Simulation summary

| crystal | space group | system | theory | remark | result |
|---|---|---|---|---|---|
| Sc₃HfH₈(110) | Cmmm | - | r2SCAN | - | surface energy 1.09 J/m² |
| Fe₃PdSb₄ | P6₃/mmc | - | r2SCAN | - | net moment 0.00 μB per atom |
| NbO₂ | P4₂/n | - | r²SCANh | - | net moment 0.00 μB per atom |
| LiV₂O₄ | Imma | - | r²SCAN+U | - | energy of formation -2.49 eV per atom |
| SrTi₃O₄ | Cmcm | - | r²SCAN+U | - | theoretical band gap 0.00 eV |
| FeRhAl2 | Pmmn | - | r2SCAN | - | density 6.67 g/cm³; energy above competing phases 50 meV/atom; cohesive energy 4.98 eV/atom; states at Fermi level 0.38 per eV per atom |
| ordered CoIn₀.₅Al₀.₅O₃ | P2₁/c | - | r²SCAN+U | - | volume 9.4 Å³ per atom |
| Rh₄O₃ | P-4m2 | - | r2SCAN | - | volume 11.7 Å³ per atom |
| Nb2OTe2 | P21/m | - | r²SCAN+rVV10 | - | density 7.00 g/cm³; energy above competing phases 91 meV/atom; cohesive energy 5.43 eV/atom; states at Fermi level 0.32 per eV per atom |
| LuMnSiO5 | C2/c | - | r2SCAN | - | largest altermagnetic splitting 0.27 eV; mean altermagnetic splitting 0.063 eV; lead of the best altermagnetic order over the best other 0.2 meV per magnetic atom |
| CrTi₃Se₆S₂ | Cm | - | r²SCAN+rVV10 | - | theoretical band gap once filled with Mg 0.00 eV |
| Ga₅RuO₄ | C2/m | - | r2SCAN | - | energy of formation -1.44 eV per atom |
| CrVSbTe₃ | Pmn2₁ | - | r²SCAN+rVV10 | the magnetic order is undecided | net moment 1.00 μB per atom |
| Ti₂AuIn | I4/mmm | - | PBEsol | - | theoretical band gap 0.00 eV |
| AlGe | P4/mmm | - | r2SCAN | - | net moment 0.00 μB per atom |
| Co₃Fe₈O₁₄(OH)₂ | Cm | - | r²SCAN+U | the magnetic order is undecided | net moment 0.72 μB per atom |
| ScAs₃Se₆ | C2/c | - | r2SCAN | - | net moment 0.00 μB per atom |
| Ni₂VO₄ | I4₁/amd | - | r²SCAN+U | - | volume 10.2 Å³ per atom |
| LaAg₂InO₄ | P-1 | ISPIN = 1 | r2SCAN | - | volume 15.6 Å³ per atom |
| NbGa3B2 | P-1 | no spin | r2SCAN | - | density 6.25 g/cm³; cohesive energy 4.90 eV/atom; states at Fermi level 0.231 per eV per atom |
| NiScRhO₅ | P2₁/c | - | r²SCAN+U | - | density 5.69 g/cm³; energy above competing phases 105 meV/atom; states at Fermi level 0.28 per eV per atom |
| CaRh2O4 | Pnma | - | r2SCAN | - | energy of formation -1.64 eV per atom |
| Na₂Mg₃Pb₂(110) | Ibam | - | r2SCAN | - | ionization potential 3.22 eV |
| SrZnTi₂N₄ | P2₁3 | - | r2SCAN | - | net moment 0.00 μB per atom |